{"formula": "As₂In₃LiS₂", "sg": "P4̄m2", "xc": "hybrid DFT (HSE06)", "calculated E_g^dir [eV]": 1.18}